{"formula": "4H-silicon carbide", "case": "started as P63mc (form 1)", "xc": "Tersoff (force field)", "E − E(P3m1) [meV atom⁻¹]": -489.9}